Computed values

At the HSE06 ΔSCF on r2SCAN+rVV10 geometries level, a surface Mg atom (bonded to 5 O; 1.1 Å below the adsorbate-free surface's top heavy atom; one of 2 alike) beside intact adsorbed SiCl4 on (111) facet of MgO, hydroxylated to 13.1 bridging OH per nm² (coverage = 1.09/nm2) (remark: its lab check passed, but had no case like this; a bond of the surface opens) shows a ΔBE(Mg 2p3/2) vs. the substrate peak of 0.34 eV.